Computed values

| Crystal | Space group | Case | Functional | Remark | Result | experiment |
|---|---|---|---|---|---|---|
| (101)-oriented C16 Al2Cu surface | - | 3.8 Å thick film | PET-MAD-S 1.6 (machine-learned potential) | - | surface energy per unit area 1.2 J m-2 | - |
| TiSnS2Se2 | Cm | nanosheet, N = 2 layers | PBE | - | electronic DOS g(EF) 0.198 states/eV per atom | - |
| 1T-TiSSe | - | nanosheet, N = 3 layers | r²SCAN+SOC | - | electronic DOS g(EF) 0.140 states/eV per atom | - |
| (11-20)-oriented Si3Ge2Sn surface | P3m1 | 6.1 Å thick hydrogen-passivated film | PBE | - | electron affinity (EA) 3.3 eV | - |
| (10-10)-oriented wurtzite MgO surface | - | 5.7 Å thick film | PBEsol | - | electron affinity (EA) 2.7 eV | MgO (rocksalt, Fm-3m): electron affinity 0.85 eV (300 K) |
| Na3In2CoO6 | C2/m | (010) surface, 14.1 Å film | HSE06 | - | computed VBM–CBM gap 2.9 eV | - |
| InScO3 | R3c | - | PW91 | - | V/N 12 Å3/atom | - |
| Ga4Al4P5As3 | Cm | point defect Si_{P} (site 2 of 5), site fraction 1/10 | MACE-MPA-0 (machine-learned potential) | - | substitution energy 1.5 eV | - |
| Na2LiN3O6 | Imm2 | - | PBEsol | - | transverse wave speed cT in a polycrystalline solid 1.942 km/s; elastic Debye temperature θD 283.4 K | - |
| Ti3V2Si3 | P63/mcm | Mn substituting for V, 1 in 8 | PW91 | - | DOS within ~0.4 eV of EF 0.689 states/eV per atom | - |
| 1T-TiS2 | - | with +1.5% equibiaxial strain applied parallel to (0001) | GFN1-xTB (tight binding) | - | DOS within ~0.4 eV of EF 0.542 states/eV per atom | - |
| Hf3ZrO8 | Amm2 | neutral O vacancy (site 5 of 6), 24-atom cell | PBE | - | maximum host-atom displacement 0.087 angstrom | - |
| HfZrTi2O8 | Pmm2 | - | PBE | - | cell parameter a 3.906 angstrom; cell parameter along the b axis 3.926 angstrom; lattice constant c 10.22 angstrom | - |
| YCo2Ge2 | I4/mmm | In substituting for Ge, 1 in 10 | r2SCAN | doubtful: the average over energy may be far from the value at the Fermi level itself, and can even change the other way | DOS within ~0.4 eV of EF 0.573 states/eV per atom | - |
| In2GaAl2P5 | R3m | - | PET-MAD-S 1.6 (machine-learned potential) | - | ΔEf -0.5 eV atom⁻¹ | - |
| HfTi3O8 | Immm | - | PBE | doubtful: the cell and its end members may not have kept one structure | ΔE_mix vs. P42/mnm TiO2 and P42/mnm HfO2 15.23 meV atom⁻¹ | - |